Computed values

[Boltzmann equation in r2SCAN] V3CP (space group Cmcm), temperature: 300 (remark: without scattering by electrons; metallic, and in good metals electrons carry most of the heat; the lattice part leaves out scattering by electrons, so may be too high): average lattice thermal conductivity at 300 K from the Boltzmann transport equation with r2SCAN = 14.56 W/m-K, lowest directional κL at 300 K (r2SCAN, phonon BTE) = 8.44 W/m-K, ratio of maximum to minimum directional lattice thermal conductivity at 300 K from the Boltzmann transport equation with the r2SCAN functional = 2.10
[Boltzmann equation in r2SCAN] HfCoSi3 (hafnium cobalt silicide) (space group No. 65), temperature: 300 (remark: without scattering by electrons; metallic, and in good metals electrons carry most of the heat; the lattice part leaves out scattering by electrons, so may be too high): average lattice thermal conductivity at 300 K from the Boltzmann transport equation with r2SCAN = 12.31 W/m-K, lowest directional κL at 300 K (r2SCAN, phonon BTE) = 9.37 W/m-K, ratio of maximum to minimum directional lattice thermal conductivity at 300 K from the Boltzmann transport equation with the r2SCAN functional = 1.55